compound & case & functional & remark & result \\
\hline
dissociation of SiOC(CH3)(CHC(CH3)(O))* into acac* and Si* on Mo(111) & acac: acetylacetonate & r2SCAN+rVV10//rev-vdW-DF2 & the same calculation in rev-vdW-DF2 missed its lab check; the barrier may be too low, as DFT didn't follow the whole path & activation barrier from the adsorbed reactant 0.53 eV \\
decomposition of surface-bound SiClOH to surface-bound OH and SiCl on silicon-terminated tetragonal MoSi2(112) & - & rev-vdW-DF2 & this method missed its lab check; the surface itself rearranges & activation barrier from the adsorbed reactant 0.43 eV \\
Ti(HCl)(NH2)(a) → Ti(NH2)(a) + HCl(a), TiN(100), N/Ti termination & - & r2SCAN+rVV10//rev-vdW-DF2 & the same calculation in rev-vdW-DF2 missed its lab check; freeing the products takes more than this barrier; a reactant or product has no intact minimum & activation barrier from the adsorbed reactant 0.43 eV \\
reaction Ru(acac)2(CO)* → Ru(acac)(CO)* + acac* on Ru(0001) & acac: acetylacetonate & RPBE//rev-vdW-DF2 & - & activation barrier from the adsorbed reactant 0.22 eV \\
the reaction Ta(CH3NCH2)(N(CH3)2)* → Ta(N(CH3)2)* + CH3NCH2* on Al-terminated Al3Ta(110) & - & optB88-vdW//rev-vdW-DF2 & the same calculation in rev-vdW-DF2 missed its lab check; a much lower path may exist & activation barrier from the adsorbed reactant 1.94 eV \\
the reaction Al(CH3)2ClF* → Al(CH3)ClF* + CH3* on Al/Rh-terminated RhAl(110) & - & RPBE//rev-vdW-DF2 & an earlier saddle may be higher & activation barrier from the adsorbed reactant 0.39 eV \\
H2O* → OH* + H* on Al/Ir-terminated IrAl(110) & - & RPBE//rev-vdW-DF2 & - & activation barrier from the adsorbed reactant 0.56 eV; energy of the transition state relative to the gas-phase reactant 0.32 eV \\
*CH2CNH → *CH2CN + *H on CoSi2(111) (Si-terminated) & - & optB88-vdW//rev-vdW-DF2 & the same calculation in rev-vdW-DF2 missed its lab check & activation barrier from the adsorbed reactant 1.43 eV; energy of the transition state relative to the gas-phase reactant -0.68 eV \\
*AlH3Br → *AlH3 + *Br on Al3Ti(110) (Al-terminated) & - & RPBE//rev-vdW-DF2 & - & activation barrier from the adsorbed reactant 0.30 eV \\
reaction Ti(cyclo[CCHCHCHCHCH])* → Ti* + cyclo[CCHCHCHCHCH]* on Si-terminated TiSi(210) (axes b < c < a) & - & optB88-vdW//rev-vdW-DF2 & the same calculation in rev-vdW-DF2 missed its lab check & activation barrier from the adsorbed reactant 1.98 eV \\
reaction Al(CH3CH(CH2)CH3)2(dmap)* → Al(CH3CH(CH2)CH3)(dmap)* + CH3CH(CH2)CH3* on Al-terminated θ-CuAl2(001) & dmap: 1-dimethylamino-2-propoxide & optB88-vdW//rev-vdW-DF2 & the same calculation in rev-vdW-DF2 missed its lab check & activation barrier from the adsorbed reactant 0.95 eV; energy of the transition state relative to the gas-phase reactant -1.02 eV \\
elementary step CH3C* → CH2C* + H* on the Si-terminated (210) surface of HfSi (cell with b < c < a) & - & r2SCAN+rVV10//rev-vdW-DF2 & the same calculation in rev-vdW-DF2 missed its lab check & activation barrier from the adsorbed reactant 0.62 eV \\
HCO(a) → CO(a) + H(a) on the Pt(111) facet & - & RPBE//rev-vdW-DF2 & - & activation barrier from the adsorbed reactant 0.33 eV \\
H loss from CH2CH* to give CH2C* and H* on the N-terminated (10-11) facet of epsilon-TaN & - & rev-vdW-DF2 & this method missed its lab check & activation barrier from the adsorbed reactant 0.96 eV \\
HF(ads) → F(ads) + H(ads) on Rh(111) with 13.9 F atoms per nm² preadsorbed & simulation cell of 1.01 nm² in the surface plane & r2SCAN+rVV10//rev-vdW-DF2 & the same calculation in rev-vdW-DF2 missed its lab check on clean surfaces' barriers; an adsorbed state may be short-lived; the slab's lower magnetic state isn't used & activation barrier from the adsorbed reactant 2.13 eV \\
the reaction SiBrI* → SiI* + Br* on Si-terminated tetragonal WSi2(112) & - & RPBE//rev-vdW-DF2 & - & activation barrier from the adsorbed reactant 0.29 eV \\
SiH2F* → SiH2* + F* on Si/Ti-terminated Ti5Si3(0001) & - & RPBE//rev-vdW-DF2 & the program warned about an electronic state; its magnetic state may differ from rev-vdW-DF2's; the barrier may be too low, as DFT didn't follow the whole path & activation barrier from the adsorbed reactant 0.46 eV \\
splitting of CHCHCHCCH* into CHCHCH* and CHC* on the TaSi2(10-12) surface with silicon as the outermost layer & - & rev-vdW-DF2 & this method missed its lab check & activation barrier from the adsorbed reactant 1.29 eV \\
dissociation of adsorbed CH2C to adsorbed CH2 and C on the Si termination of IrSi(011) (cell with b < a < c) & - & rev-vdW-DF2 & this method missed its lab check; the barrier may be too low, as DFT didn't follow the whole path & activation barrier from the adsorbed reactant 1.99 eV \\
conversion of adsorbed MoO(NH)Cl to adsorbed MoO(HCl)N on Mo/N-terminated β-Mo2N(001) & - & optB88-vdW//rev-vdW-DF2 & the same calculation in rev-vdW-DF2 missed its lab check & activation barrier from the adsorbed reactant 2.52 eV \\
surface reaction SiClOCH(CH2N(CH3)2)(CH3)(ads) → dmap(ads) + SiCl(ads) on NiSi2(111) (Si termination) & dmap: 1-dimethylamino-2-propoxide & optB88-vdW//rev-vdW-DF2 & the same calculation in rev-vdW-DF2 missed its lab check & activation barrier from the adsorbed reactant 0.18 eV \\
loss of one Cl atom from adsorbed SiHCl3 to the surface, forming SiHCl2* and Cl*, on Si-terminated TiSi2 (C54) (111) & - & RPBE//rev-vdW-DF2 & an adsorbed state has a lower form, perhaps behind a barrier; a pose with a barely broken bond is lower; a lower path, on which other bonds change too, may exist; the reactant is unbound in this method, so this means little & activation barrier from the adsorbed reactant 0.99 eV \\
SiCl2 transfer from adsorbed cyclo[CH(SiCl2)CHCHCHCH] to the Si-terminated PtSi(011) surface (indexed with b < a < c) to leave adsorbed Cp & - & rev-vdW-DF2 & this method missed its lab check & activation barrier from the adsorbed reactant 1.42 eV \\
reaction Al(hfac)(CH3)* → Al(CH3)* + hfac* on Cu(111) & hfac: hexafluoroacetylacetonate & rev-vdW-DF2 & this method missed its lab check; the top lies below the separated reactants or products & activation barrier from the adsorbed reactant 1.60 eV \\
reaction Si2H6* → 2 SiH3* on Sc/Si-terminated ScSi(010) (axes c < a < b) & - & RPBE//rev-vdW-DF2 & the barrier may be too low, as DFT didn't follow the whole path; an earlier saddle may be higher; the saddle is mainly another motion than the bond's breaking & activation barrier from the adsorbed reactant 0.45 eV; energy of the transition state relative to the gas-phase reactant -0.51 eV \\
reaction Ni(CH3C(CH2)CH3)(tmeda)Cl* → Ni(tmeda)Cl* + CH3C(CH2)CH3* on Al/Ni-terminated NiAl(110) & tmeda: tetramethylethylenediamine & r2SCAN+rVV10//rev-vdW-DF2 & the same calculation in rev-vdW-DF2 missed its lab check; further bonds break past the saddle & activation barrier from the adsorbed reactant 0.71 eV \\
the reaction CH3C(C)O* → CH3CC* + O* on Si-terminated MnP-type RhSi(011) (axes b < a < c) & - & optB88-vdW//rev-vdW-DF2 & the same calculation in rev-vdW-DF2 missed its lab check & activation barrier from the adsorbed reactant 1.42 eV \\
the reaction CH3CH2CH2* → CH3CHCH2* + H* on Ir(111) & - & optB88-vdW//rev-vdW-DF2 & the same calculation in rev-vdW-DF2 missed its lab check & activation barrier from the adsorbed reactant 0.46 eV \\
reaction SiF* → F* + Si* on Ru/Si-terminated CsCl-type RuSi(110) & - & optB88-vdW//rev-vdW-DF2 & the same calculation in rev-vdW-DF2 missed its lab check & activation barrier from the adsorbed reactant 0.93 eV \\
the reaction SiH2F2* → SiHF2* + H* on Ni-terminated δ-Ni2Si(100) (axes b < a < c) & - & optB88-vdW//rev-vdW-DF2 & the same calculation in rev-vdW-DF2 missed its lab check; it probably has a faster way to split & activation barrier from the adsorbed reactant 0.11 eV; energy of the transition state relative to the gas-phase reactant -1.52 eV \\
HfNBr2* → HfNBr* + Br* on Hf/N-terminated HfN(100) & - & RPBE//rev-vdW-DF2 & the program warned about an electronic state & activation barrier from the adsorbed reactant 0.88 eV \\
the reaction SiHBr3* → SiBr3* + H* on Si-terminated Mo3Si(110) & - & rev-vdW-DF2 & this method missed its lab check; the barrier may be too low, as DFT didn't follow the whole path; it probably has a faster way to split & activation barrier from the adsorbed reactant 0.34 eV; energy of the transition state relative to the gas-phase reactant -0.27 eV \\